DFT results

| crystal | symmetry | system | expt. | method | work function Φ [eV] |
|---|---|---|---|---|---|
| TaSiAs(001) | P4/nmm | - | - | r2SCAN+rVV10 | 5.26 |
| MgNiIr(100) | Imma | - | - | r2SCAN | 4.33 |
| WPd7(114) | I4/mmm | - | - | PBEsol | 5.17 |
| Au3HfTe4(100) | C2/m | - | - | r2SCAN | 5.12 |
| La3Zn4Ga4 | Immm | (101) surface | - | r2SCAN | 2.89 |
| LaNi(010) | Cmcm | no spin | - | r2SCAN | 2.32 |
| YWC2(102) | Pnma | - | - | r2SCAN | 3.27 |
| MgCu2Ga3 | P4mm | (110) surface | - | r2SCAN | 4.05 |
| Cu13Ge2(11-3) | C2/m | - | - | r2SCAN | 4.84 |
| C15 HfW2(331) | Fd-3m | - | - | r2SCAN | 3.80 |
| W3Si4(103) | I4/mmm | - | - | r2SCAN+rVV10 | 5.04 |
| MoSi2-type Au2Al | I4/mmm | (001) surface | - | r2SCAN | 4.86 |
| La5Bi4Se | Immm | (010) surface | - | r2SCAN+rVV10 | 3.36 |
| Zr2V3Ru | P63/mmc | (10-10) surface | - | r2SCAN | 3.71 |
| V3C2(023) | Cmcm | - | - | r2SCAN+rVV10 | 4.63 |
| Mn2Ir(021) | Cmcm | - | - | r2SCAN | 3.74 |
| Ti2C | Fd-3m | (111) surface | - | r2SCAN | 4.59 |
| Zr2CdN | P63/mmc | (10-13) surface | - | r2SCAN | 3.83 |
| Co3Al2Si(111) | P4/mmm | - | - | r2SCAN | 4.64 |
| LaNi2Rh3(11-21) | P6/mmm | no spin | - | r2SCAN | 4.15 |
| α-iron(110) | - | - | work function = 5.05 eV (bcc, single crystal, (110) face) | r2SCAN | 4.87 |
| V5SiC2(001) | Cmcm | - | - | r2SCAN | 4.14 |
| BaCaBi3(001) | Pnna | - | - | r2SCAN+rVV10 | 3.65 |
| C15b Laves phase MgCu4Sn(100) | - | - | - | r2SCAN | 3.81 |
| CaLaAl(11-23) | P63/mmc | - | - | r2SCAN | 2.89 |
| La2AuP2O(20-3) | C2/m | - | - | r2SCAN | 3.51 |
| NbSe5(010) | Cmcm | - | - | r2SCAN+D4 | 4.41 |
| HgBiSb(010) | C2/m | - | - | r2SCAN+rVV10 | 4.15 |
| Ta2N3(10-1) | P21/m | - | - | r2SCAN | 4.49 |
| LaGdO2 | I41/amd | (211) surface | - | r2SCAN | 2.78 |
| Ti3Nb2Ge3 | P63/mcm | (0001) surface | - | r2SCAN | 3.49 |
| LiNiBi2(10-13) | P-3m1 | no spin | - | r2SCAN | 3.66 |